First-principles data

We ran HSE06 ΔSCF on r2SCAN+rVV10 geometries on a C atom (in C4H10GaO3; bonded to 2 H, O and C) of the adsorbed product of the step O-GaEt2* + O3 → O-GaEt(CH2CH2-OOOH)* (earlier: GaEt3 binds at O-H and loses Et as C2H6) on OH-terminated α-cristobalite SiO2(101) bearing 4.9 single Si–OH groups per square nanometer (surface coverage 0.61 nm⁻²) (remark: its lab check passed, but had no case like this; the product may have lower forms) and found that its C 1s core-level binding energy (CLBE, from the surface's pre-adsorption vacuum level, aligned to one measured peak) is 291.74 eV. We ran PBEsol ΔSCF on r2SCAN+rVV10 geometries on a C atom (in C4H12NSi; bonded to 2 H, N and C; one of 2 alike) of the adsorbed product of the step O-H* + SiH2(NEt2)2 → O-SiH2(NEt2)* + HNEt2 on hydroxylated anatase TiO2(001) slab with 4.7 terminally bound OH per nm² of surface (surface coverage 0.78 nm⁻²) (remark: its lab check passed, but had no case like this; the real surface's full reconstruction is left out; the product may have lower forms) and found that its C 1s core-level binding energy (CLBE, from the surface's pre-adsorption vacuum level, aligned to one measured peak) is 290.60 eV. We ran PBEsol ΔSCF on r2SCAN+rVV10 geometries on a C atom (bonded to 2 H, C and Al, and to Ga of the surface) of intact adsorbed AlEt3 on pristine GaN (10-10) facet (surface coverage 1.01 nm⁻²) (remark: its lab check passed, but had no case like this; at best metastable, as a reacted form is lower) and found that its C 1s core-level binding energy (CLBE, from the surface's pre-adsorption vacuum level, aligned to one measured peak) is 289.47 eV. We ran RPBE ΔSCF on r2SCAN+rVV10 geometries on a C atom (in C3H9Si; bonded to 3 H and Si; one of 3 alike) of reacted SiHMe3 (split into C3H9Si (on Pd) and H (on Pd)) on clean Pd(111) surface (surface coverage 0.95 nm⁻²) (remark: its lab check passed, but had no case like this; other products may be lower) and found that its C 1s binding energy (referenced to the Fermi level, calibrated to one measured line) is 283.23 eV. When a C atom (bonded to O and 2 C) of intact adsorbed acetylacetone (enol) on bare (0001)-oriented slab of hexagonal La2O3 (surface coverage 0.83 nm⁻²) is calculated with HSE06 ΔSCF on r2SCAN+rVV10 geometries (remark: its lab check passed, but had no case like this; at best metastable, as a reacted form is lower; a little less sure, as it converged slowly), the C 1s core-level binding energy (CLBE, from the surface's pre-adsorption vacuum level, aligned to one measured peak) is 291.06 eV. We ran PBEsol ΔSCF on r2SCAN+rVV10 geometries on a C atom (in CH3AlCl; bonded to 3 H and Al) of reacted AlMe2Cl (split into CH3AlCl (on Si) and CH3 (on Si)) on clean Si(111)(2×2), adatom–rest-atom model (surface coverage 0.65 nm⁻²) (remark: its lab check passed, but had no case like this; the real surface's full reconstruction is left out; other products may be lower) and found that its C 1s core-level binding energy (CLBE, from the surface's pre-adsorption vacuum level, aligned to one measured peak) is 288.59 eV. We ran HSE06 ΔSCF on r2SCAN+rVV10 geometries on a C atom (in CH3AlClO3; bonded to 2 H, O and Al) of the adsorbed product of the step O-AlMeCl* + O3 → O-AlCl(CH2-OOOH)* (earlier: AlMe2Cl monomer binds at O-H and loses Me as CH4) on hydroxylated α-Al2O3(0001), with 15.3 bridging OH per nm² (coverage 0.73 per nm²) (remark: its lab check passed, but had no case like this; the product may have lower forms) and found that its C 1s core-level binding energy (CLBE, from the surface's pre-adsorption vacuum level, aligned to one measured peak) is 288.98 eV. When a C atom (bonded to 3 H and C; C-C 1.52 Å) of intact adsorbed Ru(EtCp)2 on adsorbate-free β-Si3N4(0001) (surface coverage 0.67 nm⁻²) is calculated with r2SCAN ΔSCF on r2SCAN+rVV10 geometries (remark: its lab check passed, but had no case like this; the surface is metastable, as it has a lower form; partly dissociated, with a bond stretched by over 18%), the C 1s core-level binding energy (CLBE, from the surface's pre-adsorption vacuum level, aligned to one measured peak) is 291.51 eV. When a C atom (bonded to 3 H and C; one of 2 alike) of intact adsorbed iPrOH on amorphous HfO2 surface at a coverage of 6.7 F atoms per nm² (surface coverage 0.84 nm⁻²) is calculated with r2SCAN ΔSCF on r2SCAN+rVV10 geometries (remark: its lab check passed, but had no case like this; one small patch, and a learned potential made the glass; the surface is metastable, as it has a lower form; a bond of the surface opens), the C 1s core-level binding energy (CLBE, from the surface's pre-adsorption vacuum level, aligned to one measured peak) is 290.84 eV. When a C atom (bonded to 3 H and Al) of intact adsorbed AlMeCl2 on H/Ru(0001) (1 ML, fcc hollow) (surface coverage 0.99 nm⁻²) is calculated with RPBE ΔSCF on r2SCAN+rVV10 geometries (remark: its lab check passed, but had no case like this), the C 1s binding energy (referenced to the Fermi level, calibrated to one measured line) is 282.67 eV. We ran PBEsol ΔSCF on r2SCAN+rVV10 geometries on a C atom (bonded to 2 H and C, and to 2 Co of the surface) of intact adsorbed AlEt3 on clean Co(0001) surface (surface coverage 1.19 nm⁻²) (remark: its lab check passed, but had no case like this; partly dissociated, with a bond stretched by over 18%; at best metastable, as a reacted form is lower) and found that its C 1s binding energy (referenced to the Fermi level, calibrated to one measured line) is 284.28 eV. We ran PBEsol ΔSCF on r2SCAN+rVV10 geometries on a C atom (bonded to 3 H and C) of intact adsorbed EtOH on clean wz-ZnO(10-10) surface (surface coverage 0.75 nm⁻²) and found that its C 1s core-level binding energy (CLBE, from the surface's pre-adsorption vacuum level, aligned to one measured peak) is 290.16 eV. We ran PBEsol ΔSCF on r2SCAN+rVV10 geometries on a C atom (bonded to 2 C and Si) of intact adsorbed SiPh(OMe)3 on clean Cu(111) surface (surface coverage 0.67 nm⁻²) (remark: its lab check passed, but had no case like this) and found that its C 1s binding energy (referenced to the Fermi level, calibrated to one measured line) is 284.27 eV. When a C atom (in C4H10NSi; bonded to 3 H and C; one of 2 alike) of reacted SiH3(NEt2) (split into C4H10NSi (on Rh) and 3 × H (on Rh)) on bare Rh(111) (coverage 1.01 per nm²) is calculated with r2SCAN ΔSCF on r2SCAN+rVV10 geometries (remark: its lab check passed, but had no case like this; other products may be lower; the hole is probably overscreened in this small cell; a charge-transfer final state, so the main line may lie higher), the C 1s binding energy (referenced to the Fermi level, calibrated to one measured line) is 284.62 eV. When a C atom (in C10H8Mg; bonded to H, 2 C and Mg; one of 5 alike) of reacted MgCp2 (split into C10H8Mg (on Ta) and 2 × H (on Ta)) on clean Ta(110) surface (surface coverage 0.81 nm⁻²) is calculated with r2SCAN ΔSCF on r2SCAN+rVV10 geometries (remark: its lab check passed, but had no case like this; other products may be lower), the C 1s binding energy (referenced to the Fermi level, calibrated to one measured line) is 284.42 eV. We ran PBEsol ΔSCF on r2SCAN+rVV10 geometries on a C atom (bonded to 2 H and 2 C; C-C 1.52 Å) of intact adsorbed BuSH on clean W(110) surface (surface coverage 0.88 nm⁻²) (remark: its lab check passed, but had no case like this; at best metastable, as a reacted form is lower; the hole is probably overscreened in this small cell; a charge-transfer final state, so the main line may lie higher) and found that its C 1s binding energy (referenced to the Fermi level, calibrated to one measured line) is 285.03 eV.